When the As_Si–Ge_Si complex in α-quartz silicon(IV) oxide (P3_221) (charge 0, spin 1/2, about C1 symmetry, nucleus: O with 1 Ge at 1.75 Å and 1 As at 1.86 Å, 1.86 Å from the atom with the most spin) is calculated with HSE06 hybrid DFT (remark: this charge is never the stable one), the ¹⁷O principal hyperfine coupling constant (smallest in magnitude) is -36.3 MHz, the intermediate-magnitude principal value of the ¹⁷O hyperfine tensor is -38.4 MHz, the principal component of A(¹⁷O) with the largest absolute value is -190 MHz and the core-polarization contribution to the ¹⁷O isotropic hyperfine coupling constant is 42.9 MHz. When the point defect O_i in sapphire (aluminum(III) oxide) (charge +1, spin 1/2, about C1 symmetry, nucleus: O with 4 Al at 1.85 to 2.06 Å, 2.2 Å from the atom with the most spin) is calculated with HSE06 hybrid DFT, the ¹⁷O principal hyperfine coupling constant (smallest in magnitude) is -4.67 MHz, the intermediate-magnitude principal value of the ¹⁷O hyperfine tensor is -4.99 MHz, the principal component of A(¹⁷O) with the largest absolute value is -77.3 MHz and the core-polarization contribution to the ¹⁷O isotropic hyperfine coupling constant is 19.9 MHz. When the H_i–H_i complex in m-hafnium(IV) oxide (charge -1, spin 1/2, about Ci symmetry, nucleus: O with 4 Hf at 2.10 to 2.26 Å and 1 H at 2.37 Å, 2.37 Å from the atom with the most spin, mean of 2 alike) is calculated with HSE06 hybrid DFT (remark: this charge is never the stable one), the ¹⁷O principal hyperfine coupling constant (smallest in magnitude) is -8.83 MHz, the intermediate-magnitude principal value of the ¹⁷O hyperfine tensor is -9.03 MHz, the principal component of A(¹⁷O) with the largest absolute value is -19.5 MHz and the core-polarization contribution to the ¹⁷O isotropic hyperfine coupling constant is 2.29 MHz.